Calculated properties

orthorhombic Rb2MgHgCdTe4 in I222, #23 (temperature: 300) was studied in r²SCAN+rVV10, where its lattice thermal conductivity in its best direction at 300 K by the Boltzmann equation in r2SCAN equals 0.38 W/(m K), its mean lattice thermal conductivity with one isotope of each element at 300 K by the Boltzmann equation in r2SCAN equals 0.35 W/(m K), its share of the heat-carrying phonons' scattering that is by four-phonon collisions at 300 K by the Boltzmann equation in r2SCAN equals 13.7 %, its free path beyond which half of the heat is carried at 300 K by the Boltzmann equation in r2SCAN equals 15.7 nm, its lattice thermal conductivity along a at 300 K by the Boltzmann equation in r2SCAN equals 0.36 W/(m K) and its lattice thermal conductivity along b at 300 K by the Boltzmann equation in r2SCAN equals 0.38 W/(m K).

Within DFT-r2SCAN, rhombohedral In6WO12 in R-3, #148 (temperature: 300) is found to have a lattice thermal conductivity in its best direction at 300 K by the Boltzmann equation in r2SCAN of 4.01 W/(m K), a mean lattice thermal conductivity with one isotope of each element at 300 K by the Boltzmann equation in r2SCAN of 3.40 W/(m K), a share of the heat-carrying phonons' scattering that is by four-phonon collisions at 300 K by the Boltzmann equation in r2SCAN of 7.0 %, a free path beyond which half of the heat is carried at 300 K by the Boltzmann equation in r2SCAN of 39.7 nm, a lattice thermal conductivity along a at 300 K by the Boltzmann equation in r2SCAN of 3.10 W/(m K) and a lattice thermal conductivity along b at 300 K by the Boltzmann equation in r2SCAN of 3.10 W/(m K).